First-principles data

Crystal; System; Functional; Remark; log10 of the rate constant from the adsorbed state in s⁻¹ at 250 °C
amorphous SiO2 with 4.1 OH/nm²; "reaction Ru(C6H6)(chd) → Ru(C6H6)* + chd (Ru(C6H6)(chd) = (benzene)(1,3-cyclohexadiene)ruthenium) at a full inhibitor layer of bis(dimethylamino)dimethylsilane (bound by SiMe2(NMe2)2 + H* → SiC4H12N* + C2H7N; 2.1 per nm²), less one molecule per cell,, 1.45 nm² supercell, gas pressure 10 Pa"; transition-state theory on rev-vdW-DF2//r²SCAN+rVV10; "not checked against measurements; from a constrained structure, not a true saddle; one patch of a glass that a learned potential made; the constraint may raise the top; the reference layer relaxed to a lower form; the slab has a lower form; the true top may be higher; with estimated vibrations"; -22.1